Calculated properties

When Ti in the core of the Σ13 (431)[-111] STGB in FCC Cu (1.02 solute atoms/nm²) is calculated with RPBE (remark: the same calculation in r2SCAN missed its lab check), the min. E_seg, E(most stable segregation site) − E(most stable site in bulk Cu) is -0.49 eV.